crystal & symmetry & theory & result \\
\hline
K4AmNb5O15 & C2/m & DFT (r2SCAN) & plasma energy ħω_p 2.36 eV; v$_F$,rms 3.87 ×10⁵ m/s; resistivity–mean free path product (ρλ) 38.4 ×10⁻¹⁶ Ω m²; minimum unscreened plasma frequency 2.32 eV; maximum plasma energy ħω_p 2.40 eV; ρλ along the most favorable axis 37.1 ×10⁻¹⁶ Ω m² \\
AlCuBa & P4/nmm, No. 129 & r²SCAN+rVV10 & plasma energy ħω_p 3.94 eV; v$_F$,rms 5.38 ×10⁵ m/s; resistivity–mean free path product (ρλ) 17.9 ×10⁻¹⁶ Ω m²; minimum unscreened plasma frequency 2.07 eV; maximum plasma energy ħω_p 4.60 eV; ρλ along the most favorable axis 13.5 ×10⁻¹⁶ Ω m² \\
Nb2FeIr5 & Amm2 & DFT (r2SCAN) & plasma energy ħω_p 3.31 eV; v$_F$,rms 3.23 ×10⁵ m/s; resistivity–mean free path product (ρλ) 16.5 ×10⁻¹⁶ Ω m²; minimum unscreened plasma frequency 2.82 eV; maximum plasma energy ħω_p 3.62 eV; ρλ along the most favorable axis 13.7 ×10⁻¹⁶ Ω m² \\
MnNi12Sn3 & P4/mmm & DFT (r2SCAN) & plasma energy ħω_p 2.71 eV; v$_F$,rms 2.23 ×10⁵ m/s; resistivity–mean free path product (ρλ) 19.5 ×10⁻¹⁶ Ω m²; minimum unscreened plasma frequency 2.26 eV; maximum plasma energy ħω_p 2.91 eV; ρλ along the most favorable axis 17.1 ×10⁻¹⁶ Ω m² \\
ZnAu$_4$Pd$_5$ & P4/mmm, No. 123 & DFT (r2SCAN) & plasma energy ħω_p 6.17 eV; v$_F$,rms 7.77 ×10⁵ m/s; resistivity–mean free path product (ρλ) 11.1 ×10⁻¹⁶ Ω m²; minimum unscreened plasma frequency 5.47 eV; maximum plasma energy ħω_p 6.49 eV; ρλ along the most favorable axis 9.53 ×10⁻¹⁶ Ω m² \\
SnRh$_6$Ta & P4/mmm, No. 123 & DFT (r2SCAN) & plasma energy ħω_p 4.62 eV; v$_F$,rms 4.78 ×10⁵ m/s; resistivity–mean free path product (ρλ) 11.6 ×10⁻¹⁶ Ω m²; minimum unscreened plasma frequency 3.99 eV; maximum plasma energy ħω_p 4.90 eV; ρλ along the most favorable axis 10.4 ×10⁻¹⁶ Ω m² \\
AgCuMg$_2$ & P4/mmm, No. 123 & DFT (r2SCAN) & plasma energy ħω_p 8.38 eV; v$_F$,rms 12.6 ×10⁵ m/s; resistivity–mean free path product (ρλ) 9.14 ×10⁻¹⁶ Ω m²; minimum unscreened plasma frequency 8.15 eV; maximum plasma energy ħω_p 8.50 eV; ρλ along the most favorable axis 8.94 ×10⁻¹⁶ Ω m² \\
CuPd$_2$Mg$_3$ & P4/mmm, No. 123 & DFT (r2SCAN) & plasma energy ħω_p 7.28 eV; v$_F$,rms 9.34 ×10⁵ m/s; resistivity–mean free path product (ρλ) 9.14 ×10⁻¹⁶ Ω m²; minimum unscreened plasma frequency 7.13 eV; maximum plasma energy ħω_p 7.57 eV; ρλ along the most favorable axis 8.97 ×10⁻¹⁶ Ω m² \\
ordered Ni$_3$Ga$_{1.5}$Al$_{0.5}$ & P2$_1$/m, No. 11 & DFT (r2SCAN) & plasma energy ħω_p 4.46 eV; v$_F$,rms 3.77 ×10⁵ m/s; resistivity–mean free path product (ρλ) 10.4 ×10⁻¹⁶ Ω m²; minimum unscreened plasma frequency 3.62 eV; maximum plasma energy ħω_p 5.42 eV; ρλ along the most favorable axis 7.51 ×10⁻¹⁶ Ω m² \\
Sc4CoCu2Al & R-3m & DFT (r2SCAN) & plasma energy ħω_p 3.73 eV; v$_F$,rms 3.85 ×10⁵ m/s; resistivity–mean free path product (ρλ) 14.3 ×10⁻¹⁶ Ω m²; minimum unscreened plasma frequency 3.42 eV; maximum plasma energy ħω_p 3.88 eV; ρλ along the most favorable axis 13.4 ×10⁻¹⁶ Ω m² \\
Sn$_2$InCo$_3$ & P6/mmm, No. 191 & DFT (r2SCAN) & plasma energy ħω_p 2.48 eV; v$_F$,rms 3.70 ×10⁵ m/s; resistivity–mean free path product (ρλ) 31.2 ×10⁻¹⁶ Ω m²; minimum unscreened plasma frequency 2.23 eV; maximum plasma energy ħω_p 2.91 eV; ρλ along the most favorable axis 25.2 ×10⁻¹⁶ Ω m² \\
ZnMn$_2$ & Cmcm, No. 63 & DFT (r2SCAN) & plasma energy ħω_p 3.50 eV; v$_F$,rms 3.37 ×10⁵ m/s; resistivity–mean free path product (ρλ) 15.7 ×10⁻¹⁶ Ω m²; minimum unscreened plasma frequency 2.53 eV; maximum plasma energy ħω_p 3.98 eV; ρλ along the most favorable axis 12.8 ×10⁻¹⁶ Ω m² \\
Ga$_2$InAu$_4$Ca & R-3m, No. 166 & DFT (r2SCAN) & plasma energy ħω_p 5.89 eV; v$_F$,rms 8.81 ×10⁵ m/s; resistivity–mean free path product (ρλ) 13.3 ×10⁻¹⁶ Ω m²; minimum unscreened plasma frequency 3.71 eV; maximum plasma energy ħω_p 6.72 eV; ρλ along the most favorable axis 10.8 ×10⁻¹⁶ Ω m² \\
NiLa$_2$Ge & P2$_1$/m, No. 11 & DFT (r2SCAN) & plasma energy ħω_p 2.11 eV; v$_F$,rms 2.37 ×10⁵ m/s; resistivity–mean free path product (ρλ) 28.4 ×10⁻¹⁶ Ω m²; minimum unscreened plasma frequency 1.81 eV; maximum plasma energy ħω_p 2.46 eV; ρλ along the most favorable axis 22.0 ×10⁻¹⁶ Ω m² \\
Bi$_3$AuZr$_5$ & P6$_3$/mcm, No. 193 & DFT (r2SCAN) & plasma energy ħω_p 2.68 eV; v$_F$,rms 3.99 ×10⁵ m/s; resistivity–mean free path product (ρλ) 29.2 ×10⁻¹⁶ Ω m²; minimum unscreened plasma frequency 2.12 eV; maximum plasma energy ħω_p 3.53 eV; ρλ along the most favorable axis 18.0 ×10⁻¹⁶ Ω m² \\
Sc$_6$PtSe$_5$ & C2/m, No. 12 & DFT (r2SCAN) & plasma energy ħω_p 1.40 eV; v$_F$,rms 2.54 ×10⁵ m/s; resistivity–mean free path product (ρλ) 68.1 ×10⁻¹⁶ Ω m²; minimum unscreened plasma frequency 1.34 eV; maximum plasma energy ħω_p 1.50 eV; ρλ along the most favorable axis 58.2 ×10⁻¹⁶ Ω m² \\
Pd$_4$Y$_3$ & R-3, No. 148 & DFT (r2SCAN) & plasma energy ħω_p 2.87 eV; v$_F$,rms 4.18 ×10⁵ m/s; resistivity–mean free path product (ρλ) 26.4 ×10⁻¹⁶ Ω m²; minimum unscreened plasma frequency 2.81 eV; maximum plasma energy ħω_p 2.99 eV; ρλ along the most favorable axis 24.1 ×10⁻¹⁶ Ω m² \\
Ba4Sr4Ca3 & C2/m & DFT (r2SCAN) & plasma energy ħω_p 1.27 eV; v$_F$,rms 2.19 ×10⁵ m/s; resistivity–mean free path product (ρλ) 76.0 ×10⁻¹⁶ Ω m²; minimum unscreened plasma frequency 0.97 eV; maximum plasma energy ħω_p 1.50 eV; ρλ along the most favorable axis 57.4 ×10⁻¹⁶ Ω m² \\
RuMoNb$_6$ & Pm-3, No. 200 & DFT (r2SCAN) & plasma energy ħω_p 3.86 eV; v$_F$,rms 3.37 ×10⁵ m/s; resistivity–mean free path product (ρλ) 11.8 ×10⁻¹⁶ Ω m² \\
Fe$_5$Hf$_4$Sc & P4/mmm, No. 123 & DFT (r2SCAN) & plasma energy ħω_p 3.89 eV; v$_F$,rms 6.25 ×10⁵ m/s; resistivity–mean free path product (ρλ) 20.6 ×10⁻¹⁶ Ω m²; minimum unscreened plasma frequency 3.26 eV; maximum plasma energy ħω_p 4.17 eV; ρλ along the most favorable axis 17.8 ×10⁻¹⁶ Ω m² \\
AlCoFe$_{14}$ & Cmmm, No. 65 & DFT (r2SCAN) & plasma energy ħω_p 5.04 eV; v$_F$,rms 5.01 ×10⁵ m/s; resistivity–mean free path product (ρλ) 12.2 ×10⁻¹⁶ Ω m²; minimum unscreened plasma frequency 4.87 eV; maximum plasma energy ħω_p 5.24 eV; ρλ along the most favorable axis 10.5 ×10⁻¹⁶ Ω m² \\
InAu$_6$Zr & C2/m, No. 12 & DFT (r2SCAN) & plasma energy ħω_p 3.82 eV; v$_F$,rms 6.69 ×10⁵ m/s; resistivity–mean free path product (ρλ) 24.3 ×10⁻¹⁶ Ω m²; minimum unscreened plasma frequency 2.94 eV; maximum plasma energy ħω_p 4.48 eV; ρλ along the most favorable axis 17.9 ×10⁻¹⁶ Ω m² \\
Zn$_2$Ca$_4$Ba & Cmmm, No. 65 & DFT (r2SCAN) & plasma energy ħω_p 2.65 eV; v$_F$,rms 3.22 ×10⁵ m/s; resistivity–mean free path product (ρλ) 24.6 ×10⁻¹⁶ Ω m²; minimum unscreened plasma frequency 2.42 eV; maximum plasma energy ħω_p 2.87 eV; ρλ along the most favorable axis 20.3 ×10⁻¹⁶ Ω m² \\
SnAuNd & P6$_3$mc, No. 186 & DFT (r2SCAN) & plasma energy ħω_p 1.42 eV; v$_F$,rms 3.35 ×10⁵ m/s; resistivity–mean free path product (ρλ) 134 ×10⁻¹⁶ Ω m²; minimum unscreened plasma frequency 0.94 eV; maximum plasma energy ħω_p 1.61 eV; ρλ along the most favorable axis 123 ×10⁻¹⁶ Ω m² \\